Calculated properties

interstitial O defect in the near-interface region of a SiO$_{2}$/4H-SiC(11$\bar{2}$0) stack, located 3.5 Å inside the amorphous SiO$_{2}$ layer from interface 1, coordinated by 1 O + 1 Si at charge +1 and by 2 Si at charge -2 / r2SCAN (remark: one site in one model; a metastable level in HSE06; the defect moves or rebonds away from this site; not converged with the cell's size; the same calculation in HSE06 missed its lab check) / transition level above valence band of 4H-SiC (0/-1) 1.05 eV